Calculated properties

According to HSE06 ΔSCF on r2SCAN geometries, an O atom (neighbours Ga at 1.82 Å (which has 4 O), Zn at 1.92 Å (4 O), Zn at 1.94 Å (4 O)) in amorphous oxide of Ga and Zn in the atomic ratio 1:2 (defect-free, melt-quenched sample 3) (remark: not checked against measurements; a learned potential made the glass) has an O 1s core-level shift (CLS) from the mean O binding energy in the pristine film of -0.71 eV.
At the r²SCAN level, P on Ga's site at the Ga core of the 30° Shockley partial in cubic GaAs in F-43m, no. 216 (Burgers vector 1/6⟨112⟩, line along ⟨110⟩, glide plane (111), core structure: glide set, with its core atoms paired along the line, one defect per 16.0 Å of line) (remark: this method missed its lab check in Si; includes the potential of a charged line, which depends on the cell) shows a defect–dislocation interaction energy at defect charge q = +2, with attraction counted as positive of 1.63 eV and a defect–dislocation interaction energy at defect charge q = +1, with attraction counted as positive of 1.46 eV.
According to HSE06 on r2SCAN geometries, interstitial H at the In core of the Lomer edge dislocation in cubic InP in F-43m, no. 216 (Burgers vector 1/2⟨110⟩, line along ⟨110⟩, glide plane (001), core structure: 5/7 ring, one defect per 16.7 Å of line) (remark: the same calculation in r2SCAN missed its lab check in Si; includes the potential of a charged line, which depends on the cell; the crystal between the cell's cores is strongly sheared) has a defect–dislocation interaction energy at defect charge q = +1, with attraction counted as positive of 1.19 eV.
According to r²SCAN, Ga-doped Zn2SnO4 (P4122) with 3.12% of the Zn sites substituted (7.7×10²⁰ cm⁻³) (ordered array of neutral impurities, 6 nearest-neighbor O, pure host's r2SCAN lattice, local symmetry 2, spin-orbit coupling neglected) (remark: not checked against measurements; another form is close in energy, and other methods may prefer it) has an ε_F − ε_c for the undoped host with a jellium background at matched electron concentration of 0.969 eV.
At the r2SCAN-D4/SMD//B3LYP-D4 level, the rupture of the Si–N linkage upon OH⁻ attack on SiF3–NHSiH3 (a molecular model of silicon nitride) in aqueous media (4 additional explicit water molecules, 1 M etchant, associative mechanism) (remark: this method missed its lab check) shows a free energy of the pre-reaction complex with respect to the isolated reactants at 25 °C of 3.8 kJ/mol, a G(first intermediate, adduct) − G(separated reactants) at 25 °C of -71.5 kJ/mol, a relative Gibbs energy of TS2 (hydrogen transfer, 25 °C, separated reactants as zero) of -26.0 kJ/mol, a Gibbs free energy change from the separated reactants to the second intermediate, an adduct, at 25 °C of -30.0 kJ/mol, a ΔG(INT3, adduct) vs. separated reactants at 25 °C of -40.5 kJ/mol and a free energy of the product complex with respect to the isolated reactants at 25 °C of -95.3 kJ/mol.
At the PBEsol on HSE06 geometries level, the zinc-zirconium pair (ZnGa–ZrGa) in beta-Ga2O3 (S = 1/2 center of charge +1 and roughly C1 symmetry, on one Ga site coordinated by 4 O at 1.84 Å on average and another by 6 O at 2.00 Å on average) shows an integrated spin density summed over all Ga sites of -0.02 electrons, an integrated spin density summed over all O sites of 1.00 electrons, an integrated spin density summed over all Zn sites of 0.01 electrons and an integrated spin density summed over all Zr sites of 0.00 electrons.
At the HSE06 level, the aluminum-lithium pair (Al_Si–Li_i) in α-quartz SiO2 in P3221, no. 154 (charge -1, spin 1/2, about C1 symmetry, nucleus: O with 2 Si at 1.60 to 1.63 Å, 3.34 Å from the atom with the most spin) (remark: this charge is never the stable one) shows a p-orbital spin population in the atom's PAW sphere of 0.019 electrons.
According to HSE06, Ru migration by the interstitial mechanism in zinc-blende GaP in F-43m (path: the lowest for long-range travel, charge 0) (remark: not checked against measurements) has a lowest principal value of the migration dipole tensor, P_saddle − ⟨P_ground⟩ with the ground state averaged over its orientations (positive when it dilates the lattice) of 1.4 eV, a ΔP_2 (ΔP_1 ≤ ΔP_2 ≤ ΔP_3), principal values of the saddle-point elastic dipole minus the orientation-averaged ground-state dipole, positive = expansive of 5.6 eV and a highest principal value of the activation elastic dipole tensor (saddle point minus orientation-averaged ground state, positive for expansion) of 6.5 eV.
According to rev-vdW-DF2, the surface reaction CF2O_ads → CF2_ads + O_ads on single-crystal Rh(100) (remark: not checked against measurements) has a reaction energy relative to isolated adsorbed species, without coadsorbate interactions of -0.11 eV.
At the HSE06 level, substitutional sodium (NaGe) in Ge (charge state -3, Na relaxed off-center, resembling an interstitial–vacancy pair) (remark: from a small supercell, whose images affect the defect strongly; rough, as an atom is too loosely held to be harmonic) shows a minimum principal value of the onsite force-constant tensor Φ_ii of the sodium atom of 2.0 eV/Å², an intermediate principal value of the onsite force-constant tensor Φ_ii of the sodium atom of 2.1 eV/Å² and an on-site spring constant k_max of sodium in the direction of greatest stiffness of 5.8 eV/Å².
At the B3LYP-D4/C-PCM with no outer waters level, [LaBr(H2O)7]²⁺ in aqueous solution (square antiprismatic, spin multiplicity 1) shows an internuclear distance between the most positively charged H and the O bonded to it of 0.970 Å, a zero-point vibrational energy (ZPVE) of 434.1 kJ/mol and a CN of La of 8.
At the r²SCAN level, an O atom (bonded to 2 In and 1 Zn; 3.71 Å from the defect) at an O vacancy (charge 0; the missing O was bonded to 1 In and 3 Zn; nearest metals In at 1.8 Å, Zn at 1.9 Å, Zn at 2.1 Å, Zn at 2.7 Å and Zn at 3.7 Å) in amorphous oxide with a metal composition of In:Ga:Zn = 5:1:6 (remark: such values missed their lab check; a learned potential made the glass; the sign means little, as η is near 1) shows a ¹⁷O quadrupole coupling C_Q (eQV_zz/h) of -4.66 MHz and a quadrupolar asymmetry of 0.92.
At the LC-ωPBE + transition-state theory with a kT/h prefactor level, a silicon dangling bond back-bonded to three oxygen atoms near the interface of SiO2 with Si0.75Ge0.25(001) coherently strained to Si (3.6 Å into the amorphous SiO2 from interface 2, total charge 0, reaction: Si• + H2S → Si-SH + H) (remark: one path at one site in one model; not checked against measurements) shows a log10 k_r (s⁻¹, ZPE-corrected, T = 125 °C) of 9.4 and a log10 k_r (s⁻¹, ZPE-corrected, T = 400 °C) of 11.0.
According to G0W0@ωB97X-D3(BJ)//ωB97X-D3(BJ), gaseous dmp (name: 3-dimethylaminopropyl radical) (remark: not checked against measurements) has a binding energy of occupied level 1, counted from the highest, with levels of like energy grouped of 8.3 eV, a binding energy of occupied level 2, counted from the highest, with levels of like energy grouped of 8.6 eV, a binding energy of occupied level 3, counted from the highest, with levels of like energy grouped of 12.1 eV, a binding energy of occupied level 4, counted from the highest, with levels of like energy grouped of 12.4 eV, a binding energy of occupied level 5, counted from the highest, with levels of like energy grouped of 12.9 eV and a binding energy of occupied level 6, counted from the highest, with levels of like energy grouped of 13.2 eV.
According to HSE06 on r2SCAN geometries, an O atom (bonded to 1 Ga and 2 Zn; 2.99 Å from the defect) at an O vacancy holding one H (charge +1; as H on metal; the missing O was bonded to 2 Ga and 1 Zn; nearest metals Ga at 1.7 Å, Zn at 1.8 Å, Ga at 3.0 Å, Zn at 3.3 Å and Ga at 3.5 Å) in amorphous Ga-Zn oxide (Ga:Zn = 2:1) (remark: such values missed their lab check; a learned potential made the glass) has a ¹⁷O quadrupole coupling C_Q (eQV_zz/h) of 5.40 MHz.
According to HSE06 (relaxed in HSE06), oxygen vacancy in amorphous indium–lanthanum oxide (In:La atomic ratio 5:1) (site-averaged) (remark: a learned potential made the glass; not checked against measurements; the RPA puts such levels lower in energy; some of its traps are shallow in r2SCAN, and may ionise in a larger cell; at some sites another trap is over 1 eV lower) has a position of the +2/0 charge-state transition below the conduction band bottom, once each charge state has taken any downhill hop of -0.46 eV and a thermodynamic +2/0 transition level measured down from the CBM, both charges on a single site of -0.25 eV.
At the RPBE//rev-vdW-DF2 level, SiH3CH3 adsorbed on the Si-terminated NbSi2(10-12) surface pre-covered by 5.2 I nm⁻² (surface cell area 1.53 nm²) (remark: the same calculation in rev-vdW-DF2 missed its lab check on clean surfaces; the surface itself rearranges; an adsorbed state may be short-lived; it binds differently on the clean surface) shows a change in adsorption energy relative to the clean surface (positive = weaker binding) of 0.35 eV.
According to r2SCAN+rVV10, a parallel bilayer of MoSi2N4 with its upper layer shifted 5/12 of the cell's long diagonal from AbBcBbA AbBcBbA stacking (at -4% biaxial strain, sites lettered from the bottom, anions in capitals, AbBcBbA BcCaCcB is at 1/3) (remark: not checked against measurements) has an energy difference from the AbBcBbA BcCaCcB stacking of 5.05 meV per unit cell, a vertical separation between the closest atomic planes of neighboring layers of 3.024 Å and an electrostatic potential difference (vacuum above minus vacuum below) of 55.1 mV.
According to ωB97X-D3(BJ), the gas-phase oxidative addition Ru(chd)(CO)2 + H2S → RuH(chd)(SH)(CO)2 (chd: 1,3-cyclohexadiene) has an entropy change from separated reactants to the transition state on the singlet potential energy surface at 298 K and 1 bar of -159.4 J/(mol K) and a zero-point energy correction to the activation enthalpy from separated reactants (singlet pathway) of 3.1 kJ/mol.
According to HSE06 ΔSCF on r2SCAN+rVV10 geometries, an I atom (in H2ISi; bonded to Si, and to Zn of the surface) of reacted SiH2I2 (split into H2ISi (on O and Zn) and I (on Zn)) on bare w-ZnO(10-10) (coverage 0.75 × 10¹⁴ cm⁻²) (remark: its lab check passed, but had no case like this; other products may be lower) has an I 3d5/2 binding energy (referenced to the vacuum level of the adsorbate-free surface, calibrated to one measured line) of 625.86 eV.
According to r2SCAN+rVV10, a C atom (in C5H5; bonded to H and 2 C; C-C 1.42 Å) of the adsorbed product of the step MgCp2 → Mg(C5H5)* + C5H5* on bare Si(100) in the p(2×2) buckled-dimer reconstruction (coverage 0.85 × 10¹⁴ cm⁻²) (remark: the product may have lower forms) has a C–H bond length of 1.08 Å and a z coordinate relative to the highest non-hydrogen atom of the slab without adsorbate of 1.8 Å.
At the DD-PBE0 on HSE06 geometries level, the zirconium-vacancy pair (ZrAl–VAl) in AlN (charge -1, spin 1/2, about C1 symmetry, nucleus: Al with 4 N at 1.86 to 1.89 Å, 1.89 Å from the atom with the most spin) shows a local spin population from Voronoi analysis of 0.003 electrons.
At the PBEsol on HSE06 geometries level, the nitrogen-niobium pair (NO–NbHf) in monoclinic HfO2 (charge -1, spin 1/2, on the O site with 4 Hf at a mean 2.20 Å, about C1 symmetry, nucleus: N with 1 Nb at 2.12 Å and 3 Hf at 2.12 to 2.17 Å, part of the defect, 2.12 Å from the atom with the most spin) shows a ¹⁴N isotropic hyperfine coupling constant of -1.76 MHz, a dipolar hyperfine coupling T of ¹⁴N (A∥ = A_iso + 2T) of 1.31 MHz, a ¹⁴N NQCC of -0.83 MHz and a local spin population from Voronoi analysis of 0.024 electrons.
According to DD-RSH-CAM, Se on O's site in rhombohedral YOF in R-3m (remark: an unsure finite-size correction; the host's gap may be too wide) has a (+6/+2) charge transition level above the VBM of 2.89 eV and a (+6/+2) charge transition level below the CBM of 5.63 eV.
According to optB88-vdW//rev-vdW-DF2, the reaction Ru(CH2CHCHCH2)(PhEt)* → Ru(CH2CHCHCH2)* + PhEt* on Ru(0001) (PhEt: ethylbenzene) (remark: the same calculation in rev-vdW-DF2 missed its lab check; a bond is so stretched that an adsorbate may be little more than its pieces) has a reaction barrier measured from the adsorbed reactant of 0.27 eV.
According to RPBE on r2SCAN geometries, silicon-site osmium (OsSi) in cubic Mo3Si in Pm-3n, no. 223 (remark: not checked against measurements) has a heat of solution of osmium (references: bulk Os and bulk Si) of 1.69 eV.
At the rev-vdW-DF2//r2SCAN+rVV10 level, the removal of one surface atom as CH4(g) on initially bare 4H-SiC(11-20), after adsorbing 18.6 H per nm² (1.07 nm² cell) (remark: not checked against measurements; a rebuilt layer, which a real surface needn't reach; an upper bound) shows a ΔE_rem (minimum over sites found, any ligands supplied by the surface) of 3.15 eV.
At the r²SCAN level, a Zn atom (bonded to 4 O; to 5 O without the defect; 3.43 Å from the defect) at an O vacancy (charge +2; the missing O was bonded to 1 Ga and 3 Zn; nearest metals Zn at 2.2 Å, Ga at 2.3 Å, Zn at 2.5 Å, Zn at 2.6 Å and Ga at 3.1 Å) in amorphous oxide with a metal composition of In:Ga:Zn = 1:3:6 (remark: not checked against measurements; a learned potential made the glass; includes a lasting rearrangement of the glass; without the cell's charged background, about 0.2 eV higher per unit of positive charge; with the core hole its sign may differ) shows a Zn 1s binding energy shift without final-state effects, relative to the Zn average in the defect-free film of 0.25 eV and an initial-state Zn 1s core-level shift (CLS) from the same atom's binding energy in the pristine structure of 0.08 eV.
According to transition-state theory on RPBE with r2SCAN+rVV10's prefactor, a lone Mn adatom on 3% biaxially compressed Cu(110) (remark: not checked against measurements) has a surface-diffusion hop rate per path, second-lowest-barrier direction, 25 °C of 0.00050 s⁻¹, a surface-diffusion hop rate per path, second-lowest-barrier direction, 100 °C of 0.79 s⁻¹, a surface-diffusion hop rate per path, second-lowest-barrier direction, 250 °C of 3500 s⁻¹ and a surface-diffusion hop rate per path, second-lowest-barrier direction, 400 °C of 360000 s⁻¹.
At the r2SCAN ΔSCF on HSE06 geometries level, an O atom (bonded to 2 Si at 1.62 to 1.68 Å with an angle of 132°; 3.5 Å from the defect's centre; 0.8 Å into the amorphous SiO2 from the Si/SiO2 interface at the channel's upper face) at a Si dangling bond (backed by three Si) (charge -1; 0.2 Å into the Si from the Si/SiO2 interface at the channel's upper face) in a stack of (001) silicon with Al2O3 over an interlayer of SiO2 (remark: atoms' shifts narrowly missed their lab check; one small model of the interface) shows a change in the same atom's O 1s binding energy on introducing the defect of -0.58 eV.
According to HSE06, boron-site vanadium in cubic BN (q = +1, S = 1/2, near-D2d symmetry) has an integrated spin density summed over all B sites of 0.07 electrons, an integrated spin density summed over all N sites of -0.01 electrons and an integrated spin density summed over all V sites of 0.94 electrons.
At the r2SCAN with semicore states level, an O atom (bonded to 2 In and 1 Ga at 1.82 to 2.17 Å) in amorphous oxide with a metal composition of In:Ga:Zn = 3:2:1 (defect-free, melt-quenched sample 4) (remark: such values missed their lab check; a learned potential made the glass) shows a ¹⁷O quadrupole coupling C_Q (eQV_zz/h) of 3.28 MHz.